Computed values

Crystal, Theory, Remark, Result
Fm-3m SrF2(111) on P42/nmc ZrO2(101), r2SCAN+rVV10, -, work of separation (WoS) 0.99 J/m^2; shortest interatomic distance across the interface 2.11 angstrom; dipole-induced potential shift at the interface -1.29 eV
"P-4m2 InGaSb2(001) [zincblende (100)] on I-42d ZnSnSb2(100), fit 3", r2SCAN+rVV10, not checked against measurements, VBO (InGaSb₂ − ZnSnSb₂) -0.06 eV; CBO (InGaSb₂ − ZnSnSb₂) -0.26 eV
IrO2 on Si(110), r2SCAN with HSE06 band edges, this method failed its lab check, Schottky barrier height for electrons 0.36 eV; Schottky barrier height for holes 0.76 eV
P-3m1 La2O2S(0001) on Fdd2 TiP2S6(110), r2SCAN+rVV10, -, work of separation (WoS) 0.44 J/m^2; shortest interatomic distance across the interface 1.77 angstrom; dipole-induced potential shift at the interface -1.01 eV
SiB₃(110) [Imma] on top of PtS(110) [P4₂/mmc], r2SCAN+rVV10 with HSE06 band edges, -, VBO (SiB₃ − PtS) -0.02 eV; CBO (SiB₃ − PtS) 0.60 eV
AgInTe₂(110) [I-42d] on top of InGaSb₂(100) [P-4m2] [zincblende (110)], DFT-HSE06, not checked against measurements, VBO (AgInTe₂ − InGaSb₂) -0.56 eV; CBO (AgInTe₂ − InGaSb₂) 0.13 eV
"β-(Al0.25Ga0.75)2O3/β-(Al0.75In0.25)2O3 heterojunction, strained to β-(Al0.75In0.25)2O3 (−201)", a dielectric-dependent hybrid+SOC, this method failed a lab check: barrier for holes, VBO (β-(Al0.25Ga0.75)2O3 − β-(Al0.75In0.25)2O3) 0.085 eV
"crystalline Ni₃Ir deposited on HfO₂, interfacial oxygen 2 nm⁻²", DFT-r2SCAN, a learned potential made the glass, workfunction of the detached gate metal 5.591 eV; work of adhesion W_ad for rigid separation 2.016 J/m^2
BP(110) [F-43m] on top of Ca₃SiO(001) [Pnma], r2SCAN+rVV10 with HSE06 band edges, -, VBO (BP − Ca₃SiO) -1.65 eV; CBO (BP − Ca₃SiO) -0.25 eV
bilayer with SnS₂ on top of GeI₂, r2SCAN+rVV10 with HSE06 band edges, -, CBO (SnS₂ − GeI₂) -1.302 eV
"AlInAs₂(001) [P-4m2] [zincblende (100)] on top of CuI(100) [F-43m], coincidence cell 2", r2SCAN+rVV10, not checked against measurements, VBO (AlInAs₂ − CuI) -0.07 eV; CBO (AlInAs₂ − CuI) -0.47 eV
MgSb₂O₆(100) [P4₂/mnm] on top of ThOS(001) [P4/nmm], r2SCAN+rVV10 with HSE06 band edges, -, VBO (MgSb₂O₆ − ThOS) -1.93 eV; CBO (MgSb₂O₆ − ThOS) -0.50 eV
HoNiSb(110) [F-43m] on top of CuInS₂(110) [I-42d], r2SCAN+rVV10 with HSE06 band edges, 4f levels left out, VBO (HoNiSb − CuInS₂) 0.73 eV; CBO (HoNiSb − CuInS₂) -0.04 eV
AlAs(110) [F-43m]/CuAlSe₂(110) [I-42d] interface, r2SCAN+rVV10, -, interfacial separation energy per unit area 1.52 J/m^2; shortest interatomic distance across the interface 2.33 angstrom; dipole-induced energy shift at the interface -0.08 eV
Ba₂OTe(001) [P4/nmm]/Ca₂GeO₄(100) [Pnma] interface, r2SCAN+rVV10, -, work of separation (WoS) 0.71 J/m^2; shortest interatomic distance across the interface 2.76 angstrom; dipole-induced potential shift at the interface 1.37 eV
amorphous Ti0.8Ho0.2O1.16N0.5 on 4H-SiC, r2SCAN with hybrid band edges, a learned potential made the glass; this method failed a lab check: barrier for electrons; 4f levels left out, conduction-edge offset (barrier for electrons) -0.854 eV